DFT results

amorphous Ga2O3, O atom (neighbours Ga at 1.77 Å (which has 4 O), Ga at 1.83 Å (4 O), Ga at 2.19 Å (6 O); 3.29 Å from the defect) at an O vacancy holding one H (charge +1; as H on metal; the missing O was bonded to 3 Ga; nearest metals Ga at 1.7 Å, Ga at 1.9 Å, Ga at 2.8 Å, Ga at 2.9 Å and Ga at 3.2 Å) | r2SCAN ΔSCF (remark: not checked against measurements; a learned potential made the glass; without the cell's charged background, about 0.2 eV higher per unit of positive charge) | core-level O 1s binding-energy shift (relative to its element's mean in the defect-free film) 0.20 eV
a-InGaZnO (In:Ga:Zn = 1:1:4), O atom (neighbours Zn at 1.99 Å (which has 4 O), In at 2.14 Å (6 O), In at 2.21 Å (5 O), In at 2.44 Å (6 O); 2.55 Å from the defect) at an O vacancy holding one H (charge -1; as H on metal; the missing O was bonded to 1 In and 2 Zn; nearest metals Zn at 1.6 Å, Zn at 1.8 Å, In at 1.8 Å, In at 2.8 Å and Zn at 2.8 Å) | HSE06 ΔSCF on r2SCAN geometries (remark: not checked against measurements; a learned potential made the glass; metals trap two of the electrons, and in HSE06 such forms are almost never as stable as charge +1; without the cell's charged background, about 0.2 eV higher per unit of positive charge) | core-level O 1s binding-energy shift (relative to its element's mean in the defect-free film) -0.73 eV
amorphous Ga-Zn oxide (Ga:Zn = 5:1), O atom (neighbours Ga at 1.85 Å (which has 4 O), Ga at 1.92 Å (4 O), Ga at 1.97 Å (4 O); 1.42 Å from the defect) at an O vacancy (charge +2; the missing O was bonded to 3 Ga; nearest metals Ga at 2.0 Å, Ga at 2.2 Å, Ga at 2.2 Å, Ga at 3.1 Å and Ga at 3.6 Å) | HSE06 ΔSCF on r2SCAN geometries (remark: not checked against measurements; a learned potential made the glass; without the cell's charged background, about 0.2 eV higher per unit of positive charge) | core-level O 1s binding-energy shift (relative to its element's mean in the defect-free film) 0.88 eV
bare Ta(110) surface, O atom (bonded to 3 Ta of the surface; one of 2 alike) of reacted O2 (split into 2 × O (on Ta)), at a coverage of 0.81/nm² | r2SCAN ΔSCF on r2SCAN+rVV10 geometries (remark: not checked against measurements; other products may be lower) | core-level O 1s binding-energy shift (relative to O bonded to 2 H in gaseous H2O, after adding the adsorbate-free surface's work function) -4.42 eV | initial-state part of the O 1s shift (relative to O bonded to 2 H in gaseous H2O, after adding the adsorbate-free surface's work function) 1.34 eV | final-state (screening) part of the O 1s shift (relative to O bonded to 2 H in gaseous H2O, after adding the adsorbate-free surface's work function) -5.76 eV
corundum (aluminum oxide), Cu_i–La_Al, charge +1, atom: O with 3 Al at 1.81 to 1.86 Å and 1 La at 2.54 Å, 2.5 Å from the defect | PBEsol ΔSCF on r2SCAN geometries (remark: such values missed their lab check) | core-level O 1s binding-energy shift (relative to the perfect crystal) 0.11 eV
clean (001) face of HfO2 in the monoclinic phase, O atom (bonded to Ru) of intact adsorbed RuO4, at a coverage of 0.95/nm² | PBEsol ΔSCF on r2SCAN+rVV10 geometries (remark: not checked against measurements; the surface is metastable, as it has a lower form; a bond of the surface opens; less sure, as electrons probably drifted into a level that the hole pulls down) | core-level O 1s binding-energy shift (relative to O bonded to Ru in gaseous RuO4) -1.61 eV
(001)Si/Si4O5N2 structure, O atom (bonded to 1 B at 1.37 Å and 1 Si at 1.66 Å with an angle of 144°; bonded to the added B; 5.4 Å into the amorphous Si4O5N2 from the interface) at a Si dangling bond (backed by two N and one O) with B in place of the Si (charge 0; 4.0 Å into the amorphous Si4O5N2 from the interface) in a stack | PBEsol ΔSCF on HSE06 geometries (remark: atoms' shifts narrowly missed their lab check; one small model of the interface) | core-level O 1s binding-energy shift (relative to the same atom without the defect) 0.13 eV | initial-state part of the O 1s shift (relative to the same atom without the defect) 0.03 eV | final-state (screening) part of the O 1s shift (relative to the same atom without the defect) 0.10 eV
amorphous indium-gallium oxide (3:1 In:Ga), O atom (neighbours In at 2.12 Å (which has 5 O), In at 2.16 Å (5 O), In at 2.27 Å (5 O), In at 2.34 Å (4 O); 3.14 Å from the defect) at an O vacancy with one H 2.3 Å away (charge -1; as H on metal; the missing O was bonded to 4 In; the metals nearest to the vacant site are Ga at 1.6 Å, In at 2.2 Å, In at 2.3 Å, In at 2.6 Å and In at 3.7 Å) | LAK ΔSCF on r2SCAN geometries (remark: not checked against measurements; a learned potential made the glass; it may ionize in a larger cell; metals trap two of the electrons, and in HSE06 such forms are almost never as stable as charge +1; without the cell's charged background, about 0.2 eV higher per unit of positive charge) | core-level O 1s binding-energy shift (relative to its element's mean in the defect-free film) 0.07 eV